Computed values

Q: What does r²SCAN give for Fe2HoSi2 (I4/mmm, No. 139)?
A: The middle principal plasma frequency normalised by the highest is 0.73, the flat-surface absorptance averaged over the solar spectrum is 47 %, the visible light transmission (VLT) at 10 nm film thickness is 32 %, the −ε′/ε″ (633 nm) is 0.00, the reflectance (633 nm) is 47 % and the 633 nm reflectivity contrast between light polarizations is 6 points.

Task: estimate the r²SCAN+U result for La2NiO6Zn (P21/c, No. 14) (spin polarization neglected).
Answer: calculated minimum direct band gap 1.48 eV

Q: What does HSE06, on the structure from r²SCANh give for strontium pyroborate (P21/c, No. 14)?
A: The HSE06 electronic dielectric constant is 2.65.

Q: What does HSE06 give for OsSSb (P21/c, No. 14)?
A: The calculated Eg is 1.93 eV.
In experiments on OsSSb (P21/c), the band gap is 1.2 eV (thermal gap, from data above 700 K, resistivity vs temperature).

Task: estimate the r²SCANh result for ordered BeSnAs1.5P0.5 (C2, No. 5).
Answer: εs 12.2

Task: estimate the r²SCAN result for Y3HgSe2 (Immm).
Answer: rigidity modulus 40 GPa and E-modulus 101 GPa

Task: estimate the r²SCAN result for a (11-23)-oriented surface of Ga4Ni3Rh (R3, No. 146) (spin polarization neglected).
Answer: surface energy per unit area 1.56 J m⁻²

Task: estimate the r²SCAN result for a (0001)-oriented surface of anti-CdI2-type dititanium oxide (P-3m1, No. 164).
Answer: surface energy per unit area 1.81 J m⁻²

Q: What does r²SCAN give for AcCaZn2 (Fm-3m, No. 225)?
A: The crystal density is 6.03 g/cm3, the energy relative to the most stable decomposition products is -21 meV per atom, the E_coh per atom is 2.42 eV per atom and the density of states at the Fermi level is 0.63 per eV per atom.

Q: What does r²SCAN+rVV10 give for the (110) surface of Cs2HgAsBr6 (Fm-3m)?
A: The work function Φ is 4.99 eV.

Q: What does r²SCAN give for SrCa2Ag (Cmcm)?
A: The rigidity modulus is 7 GPa and the E-modulus is 18 GPa.

Q: What does r²SCAN+U give for F6Li2V (P42/mnm, No. 136)?
A: The crystal density is 3.19 g/cm3 and the energy relative to the most stable decomposition products is -37 meV per atom.